Calculated properties

Task: estimate the r2SCAN + T-matrix and Boltzmann transport result for Co_{C} in 4H-carborundum in #186 (4H structure, cobalt relaxes away from the quasi-cubic carbon site to resemble an interstitial next to a vacancy, net charge -1, ignoring scattering by free carriers, mean over all directions) (remark: this method missed its lab check on dopants that give free carriers; the defect's scattering is probably a little low).
Answer: defect concentration at which κ_latt(300 K) is 10% below its defect-free value 1.9e+18 cm⁻³ and defect concentration at which κ_latt(300 K) is 50% below its defect-free value 3.5e+19 cm⁻³